Simulation summary

1. near-interface N_O plus H in an a-SiO2/a-InGaZnO4 stack, 3.0 Å into the a-InGaZnO4 from interface 1: DFT-r2SCAN (remark: one site in one model; the passivant doesn't stay bonded at the defect; this method missed its lab check) equilibrium O-H bond length, charge state +6 1.041 angstrom, harmonic ν(O-H) at charge state +6 2279 cm^-1, anharmonic oxygen-hydrogen stretching wavenumber, charge +6 1552 cm^-1, harmonic vibrational frequency of the O-D stretch, charge +6 1659 cm^-1, anharmonic O–D stretching-mode wavenumber (q = +6) 1238 cm^-1